{"formula": "orthorhombic CrTiHfN₃", "sg": "Imm2", "case": "biaxially strained by +1% in the (001) plane", "xc": "PET-OMat-S (machine-learned potential)", "E_strained − E_unstrained [meV atom⁻¹]": 2.893, "average of the two in-plane principal stresses (tension taken as positive) [GPa]": 4.252}
{"formula": "Zn2SSe", "sg": "P-4m2", "case": "-1.5% biaxial strain in the (110) plane", "xc": "GGA-PBE", "calculated direct band gap [eV]": 1.487}
{"formula": "chromic bromide", "case": "two-dimensional (2D) nanosheet", "xc": "GGA-PBE", "largest on-site spin moment [μ_B]": 2.824}
{"formula": "tetragonal Ba₃Ti₂SnO₉", "sg": "P4/mmm", "case": "biaxially strained by +0.8% in the (100) plane", "xc": "GGA-PBE", "remark": "doubtful", "mh* (harmonic average over directions) [m₀]": 1.396}